Simulation summary

[transition-state theory on rev-vdW-DF2//r2SCAN+rVV10] amorphous SiO₂ film surface with an areal OH density of 4.1/nm², reaction O-[C5H15N2Si]* + MoCl5 → O-MoCl4* + [C5H15N2Si]Cl at a full inhibitor layer of tris(dimethylamino)(methyl)silane (bound by SiMe(NMe2)3 + H* → SiC5H15N2* + C2H7N; 1.4 per nm²), 1.45 nm² supercell, gas pressure 10 Pa (remark: not checked against measurements; one patch of a glass that a learned potential made; the adsorbed precursor is ionized, so this holds only at about one per cell; the slab has a lower form; with estimated vibrations): log10 of the site-normalized net reaction rate in s⁻¹ at 250 °C, with competing channels neglected = -13.9, log10 of the site-normalized net reaction rate in s⁻¹ at 400 °C, with competing channels neglected = -11.0, log10 of the site-normalized net reaction rate in s⁻¹ at 550 °C, with competing channels neglected = -9.0
[transition-state theory on optB88-vdW//r2SCAN+rVV10] bare Ru(0001) slab, reaction Ta(NMe2)5 → Ta(NMe2)4* + NMe2* (Ta(NMe2)5 = pentakis(dimethylamido)tantalum) at a full inhibitor layer of bis(dimethylamino)dimethylsilane (bound by SiMe2(NMe2)2 → SiC6H17N2* + ½ H2; 1.9 per nm²), less one molecule per cell,, 1.57 nm² supercell, gas pressure 10 Pa (remark: not checked against measurements; an unconfirmed saddle; the inhibitors move aside, over an unknown barrier; the product can fall back, so it assumes a further step that takes 1 s; with estimated vibrations): log10 of the site-normalized net reaction rate in s⁻¹ at 150 °C, with competing channels neglected = -7.0, log10 of the site-normalized net reaction rate in s⁻¹ at 250 °C, with competing channels neglected = -8.7, log10 of the site-normalized net reaction rate in s⁻¹ at 350 °C, with competing channels neglected = -10.3
[transition-state theory on rev-vdW-DF2//r2SCAN+rVV10] a-Si₃N₄ with 4.3 NH₂/nm² and 4.3 NH/nm², reaction [C5H7O2]* + WCl5 → Cl* + [C5H7O2]WCl4 at a full inhibitor layer of acetylacetone (enol) (bound by Hacac + NH2* → C5H7O2* + NH3; 3.4 per nm²), less one molecule per cell,, 1.16 nm² supercell, gas pressure 10 Pa (remark: not checked against measurements; its edge-sharing tetrahedra may be unusually reactive; one patch of a glass that a learned potential made; the slab has a lower form; with estimated vibrations): log10 of the site-normalized net reaction rate in s⁻¹ at 250 °C, with competing channels neglected = -20.4, log10 of the site-normalized net reaction rate in s⁻¹ at 400 °C, with competing channels neglected = -15.7, log10 of the site-normalized net reaction rate in s⁻¹ at 550 °C, with competing channels neglected = -13.1
[transition-state theory on ωB97M-V//r2SCAN+rVV10] amorphous Al2O3 with 7.2 OH per nm², reaction [C4H9O3P]H* + MoO2Cl2 → [C4H9O3P]MoO2Cl* + HCl at a full inhibitor layer of butylphosphonic acid (bound by BuPO3H2 + OH* → PC4H10O3* + H2O; 5.4 per nm²), less one molecule per cell,, 1.11 nm² cell, gas at 10 Pa (remark: not checked against measurements; no saddle was found; one patch of a glass that a learned potential made; the products lie above the transition state; the reference layer relaxed to a lower form; the slab has a lower form; with estimated vibrations): log10 of the site-normalized net reaction rate in s⁻¹ at 250 °C, with competing channels neglected = 3.1, log10 of the site-normalized net reaction rate in s⁻¹ at 400 °C, with competing channels neglected = 2.3, log10 of the site-normalized net reaction rate in s⁻¹ at 550 °C, with competing channels neglected = 1.7